Simulation summary

When MgAg$_2$GeTe$_4$ [I-4] is calculated with HSE06, the calculated band gap is 1.1 eV.
We ran r2SCAN+rVV10 on an ordered Mg$_{0.5}$Hg$_{0.5}$Te(11-20) slab [R3m] and found that its molecular adsorption energy of H$_2$O with the functional used is -1.17 eV.